First-principles data

- the reaction Ru(C2H5)Cp(CO)2* + O* → Ru(cyclo[CCHCHCHCH])(C2H5)(CO)2* + OH* on Ru(10-15) precovered with 5.9 O per nm², 1.69 nm² cell: r2SCAN+rVV10//rev-vdW-DF2 (remark: the same calculation in rev-vdW-DF2 missed its lab check on clean surfaces' barriers; the layer rearranges into a higher form than its reference, and a lower one may exist; the barrier may be far too high, as the path may not begin at the reactant's lowest pose; the search may have missed a lower arrangement of the layer) transition-state energy relative to the separately adsorbed reactants 2.00 eV
- reaction Rh(MeCp)(chd)* + H* → Rh(chd)* + MeCpH* on Rh(211), MeCpH: 1-methylcyclopentadiene, chd: 1,3-cyclohexadiene: RPBE//rev-vdW-DF2 (remark: an adsorbate's ring lies on the surface, and has nearly left its metal; the saddle is only one stage's, and another may be higher; a lower path, on which other bonds change too, may exist; DFT didn't follow the whole path) transition-state energy relative to the separately adsorbed reactants 1.05 eV
- reaction Ti(CH3)2Cp2* + H* → Ti(CH3)2(Cp)* + CpH* on Si-terminated C49-TiSi2(021) (axes a < c < b): rev-vdW-DF2 (remark: this method missed its lab check; the saddle is only one stage's, and another may be higher; the barrier may be far too high, as the path may not begin at the reactant's lowest pose; DFT didn't follow the whole path) transition-state energy relative to the separately adsorbed reactants 1.98 eV
- *NH$_{3}$ + *Br → *NH$_{2}$ + *HBr on ZrAl$_{3}$(110) (D0₂₃, Al-terminated): r2SCAN+rVV10//rev-vdW-DF2 (remark: the same calculation in rev-vdW-DF2 missed its lab check) transition-state energy relative to the separately adsorbed reactants 1.72 eV
- the reaction Ni(Me-amd)2* + H* → Ni(Me-amd)* + HMe-amd* on Al-terminated NiAl(100), HMe-amd: N,N'-dimethylacetamidine, Me-amd: N,N'-dimethylacetamidinate: RPBE//rev-vdW-DF2 (remark: a lower path, on which other bonds change too, may exist; the barrier may be far too high, as the path may not begin at the reactant's lowest pose) transition-state energy relative to the separately adsorbed reactants 1.58 eV
- reaction Ir(EtCp)(chd)* + O* → Ir(cyclo[C(CHCH3)CHCHCHCH])(chd)* + OH* on Ir(111) precovered with 5.0 O per nm², 1.61 nm² cell, chd: 1,3-cyclohexadiene: optB88-vdW//rev-vdW-DF2 (remark: the same calculation in rev-vdW-DF2 missed its lab check on clean surfaces' barriers; an adsorbed state may be short-lived) transition-state energy relative to the separately adsorbed reactants 1.22 eV
- reaction NH$_{3}$* + O* -> NH$_{2}$* + OH* on silicon-terminated ZrSi$_{2}$(021) (axis order c < a < b): r2SCAN+rVV10//rev-vdW-DF2 (remark: the same calculation in rev-vdW-DF2 missed its lab check) transition-state energy relative to the separately adsorbed reactants 0.47 eV
- elementary step CHCHCHCHCHO* + O* → CHCHCHCHCO* + OH* on Pt(111): RPBE//rev-vdW-DF2 transition-state energy relative to the separately adsorbed reactants 1.23 eV
- surface reaction HfI$_{2}$* + H* ⟶ HfI* + HI* on the Hf/N-terminated HfN(100) slab: r2SCAN+rVV10//rev-vdW-DF2 (remark: the same calculation in rev-vdW-DF2 missed its lab check; freeing the products takes more than this barrier; a reactant or product has no intact minimum) transition-state energy relative to the separately adsorbed reactants 3.29 eV
- conversion of Si$_{3}$H$_{8}$* and Br* to SiH$_{3}$SiH$_{2}$SiH$_{2}$* and HBr* on the Si-terminated (210) facet of HfSi (unit cell with b < c < a): RPBE//rev-vdW-DF2 (remark: an adsorbate has partly split; close to its periodic image, so may depend on the cell's size; a much lower path may exist; the path's real top is probably higher; only an estimate, as no saddle converged) transition-state energy relative to the separately adsorbed reactants 2.71 eV
- the reaction SiH4* + Cl* → SiH3* + HCl* on Ni-terminated δ-Ni2Si(100) (axes b < a < c) precovered with 5.7 Cl per nm², 1.05 nm² cell: RPBE//rev-vdW-DF2 (remark: the barrier may be too high, as the path starts above the reactants' lowest state) transition-state energy relative to the separately adsorbed reactants 1.57 eV, E$_{TS}$(covered) − E$_{TS}$(clean), both relative to the gas phase 1.50 eV
- reaction Si$_{3}$H$_{8}$* + I* → SiH$_{3}$SiH$_{2}$SiH$_{2}$* + HI* on Si-terminated tetragonal MoSi$_{2}$(112) precovered with 5.6 I per nm², 1.24 nm² cell: RPBE//rev-vdW-DF2 (remark: the surface itself rearranges; the layer rearranges into a higher form than its reference, and a lower one may exist; the barrier may be far too high, as the path may not begin at the reactant's lowest pose; the search may have missed a lower arrangement of the layer) transition-state energy relative to the separately adsorbed reactants 1.89 eV, reverse activation energy relative to the separately adsorbed products 1.12 eV
- reaction H2O* + O* → 2 OH* on Al/Rh-terminated RhAl(110) precovered with 6.9 Al(CH3) per nm², 1.01 nm² cell: r2SCAN+rVV10//rev-vdW-DF2 (remark: the same calculation in rev-vdW-DF2 missed its lab check on clean surfaces' barriers; an adsorbed state may be short-lived; the surface itself rearranges; the layer rearranges into a higher form than its reference, and a lower one may exist) transition-state energy relative to the separately adsorbed reactants 0.62 eV